Q: What does TASK give for the H interstitial near the SiO2/4H-SiC(1-100) interface (5.6 Å into the amorphous SiO2 from interface 2, bonded to 1 O at charge +1, bonded to 1 Si at charge -1) (remark: one site in one model; the H stays a proton, with its electrons on the stack's own atoms; the same calculation in HSE06 missed its lab check)?
A: The Hubbard U of the defect level, U_eff, with q = 0 as the middle charge state is -0.86 eV.

Task: estimate the ωB97M-V//ωB97X-D3(BJ) result for gaseous Sn(OH)2 (name: dihydroxotin).
Answer: contribution of oxygen 2p atomic orbitals to the molecular orbital that loses an electron on vertical ionization 41 %, contribution of tin 5s atomic orbitals to the molecular orbital that loses an electron on vertical ionization 34 %, contribution of tin 5p atomic orbitals to the molecular orbital that loses an electron on vertical ionization 21 % and RMS radius of the vertically ionized orbital 1.8 Å

Task: estimate the ωB97M-V//PBE0-D3(BJ) result for the gas-phase reaction AlH2(CH3CH(CH3)O) → AlH3 + CH3C(CH3)O (remark: this method missed its lab check on main-group barriers; the saddle lies below the separated products).
Answer: ΔH‡_298 (single step) 126.3 kJ/mol

Q: What does rev-vdW-DF2 give for the reaction Ti(N(CH3)2)3(Cp)* → Ti(N(CH3)2)3* + (Cp)* on Si-terminated C54-TiSi2(111) (remark: this method missed its lab check; a much lower path may exist; DFT didn't follow the whole path)?
A: The reaction barrier measured from the adsorbed reactant is 1.17 eV and the ETS − E(gas-phase reactant) is -0.07 eV.

Task: estimate the ωB97M-V/C-PCM//B3LYP-D4 with no outer waters result for the solution-phase equilibrium C2H8N2 + [Mn(H2O)6]²⁺ ⇌ [Mn(C2H8N2)(H2O)4]²⁺ + 2 H2O (solvent: water) (ligand, in any protonation state: ethylenediamine) (remark: the same calculation in ωB97M-V/SMD missed its lab check).
Answer: lg K for complex formation at 25 °C 11.4

Q: What does PBEsol (partly with r²SCAN force constants) + T-matrix and Boltzmann transport give for Be_Si in zinc-blende Ge0.5Si0.5 (space group #216) (ordered model, charge -2, no free-carrier scattering, 1e20 defects/cm³) (remark: the same calculation in r2SCAN missed its lab check on dopants that give free carriers; the change in the bonds probably reaches beyond the atoms calculated; the real, disordered material conducts heat much less well)?
A: The LTC at room temperature with the defect modelled solely by its mass difference ΔM is 102 W/m-K and the lattice thermal conductivity at room temperature with defect scattering from force-constant changes only is 83.9 W/m-K.

Task: estimate the B2GP-PLYP-D3(BJ)//ωB97X-D3(BJ) result for the gas-phase dissociative electron attachment e⁻ + SbH2Me → SbHMe + H⁻ (remark: not checked against measurements).
Answer: 0 K thermochemical threshold energy 2.20 eV

Task: estimate the transition-state theory on r²SCAN+rVV10 result for H2 adsorbed on TiN(111), with a full layer of O in the places of the next N, and H on one O in three, carrying the product of O-H* + RuCp2 → O-Ru(C5H5)* + CpH (0.93 nm² cell, gas at 10 Pa) (remark: not checked against measurements).
Answer: log10 of the equilibrium fractional coverage by the intact molecule at 250 °C, ignoring reactions -7.8

Task: estimate the DD-PBE0 result for O interstitial defect in a low-density amorphous InGaZnO4 network (5.24 g cm⁻³) (at a site where it rests at charge 0 as a peroxide ion, with O bonded to Ga at 1.87 Å, Zn at 2.11 Å, and O bonded to Ga at 1.91 Å, In at 2.54 Å) (remark: a learned potential made the glass; not checked against measurements, and a related check on crystals missed; one site in one model).
Answer: transition level (2-/0) below Ec 1.73 eV and transition level (2-/0) above Ev 1.87 eV

Task: estimate the TASK result for O vacancy in the vicinity of the a-InGaZnO4/a-Al2O3 interface (4.3 Å into the amorphous Al2O3 from interface 1, at a site bonded to 4 Al) (remark: one site in one model; includes a wider rearrangement of the stack; a lower structure may be missing; the same calculation in HSE06 missed its lab check).
Answer: Hubbard U of the defect level, U_eff, with q = +1 as the middle charge state -0.09 eV

Q: What does ωB97M-V//ωB97X-D3(BJ) give for gaseous ZrCl2(OMe)2 (name: dichlorodimethoxozirconium)?
A: The weight of Zr-centered 4d orbitals in the relaxed anion's excess-electron orbital is 66 %, the weight of Zr-centered 5s orbitals in the relaxed anion's excess-electron orbital is 22 %, the weight of O-centered 2p orbitals in the relaxed anion's excess-electron orbital is 4 %, the proportion of the additional electron's orbital in the relaxed negative ion not described by the free atoms' occupied shells is 4 % and the rms radius of the added electron's orbital at the anion equilibrium geometry is 1.8 Å.

Q: What does HSE06 (partly with r²SCAN force constants) + T-matrix and Boltzmann transport give for O_As in Al1 As1 (charge -1, O relaxed off the site, no free-carrier scattering, 1e20 defects/cm³) (remark: the same calculation in r2SCAN missed its lab check on dopants that give free carriers; the defect's scattering is probably a little low)?
A: The lattice thermal conductivity at room temperature with defect scattering from force-constant changes only is 28.1 W/m-K.